Calculations on an O atom (bonded to 2 In and 1 Zn; 2.64 Å from the defect) at interstitial H (charge +1; as a hydroxyl; nearest metals Zn at 2.2 Å, Ga at 2.4 Å, In at 2.7 Å, Ga at 2.8 Å and In at 2.9 Å) in non-crystalline InGaZnO4 with HSE06 on r2SCAN geometries (remark: such values missed their lab check; a learned potential made the glass) yield a C_Q (e²qQ/h) of ¹⁷O of 4.38 MHz.